formula, case, functional, remark, quadrupole coupling C_Q of ⁷¹Ga [MHz]
low-density amorphous InGaZnO4 (4.75 g/cm³), "Ga atom (bonded to 4 O; 3.40 Å from the defect) at interstitial H (charge -1; as H on metal; nearest metals Ga at 1.6 Å, In at 2.3 Å, Zn at 2.7 Å, Ga at 3.0 Å and Ga at 3.0 Å)", LAK on r2SCAN geometries, such values missed their lab check; a learned potential made the glass; usually not the lowest form at this charge; includes a lasting rearrangement of the glass, 25.5
amorphous Ga2O3, "Ga atom (bonded to 4 O; 3.14 Å from the defect) at an O vacancy (charge 0; the missing O was bonded to 3 Ga; nearest metals Ga at 1.6 Å, Ga at 1.6 Å, Ga at 3.0 Å, Ga at 3.1 Å and Ga at 3.8 Å)", HSE06 on r2SCAN geometries, "such values missed their lab check; a learned potential made the glass; the sign means little, as η is near 1", -29.7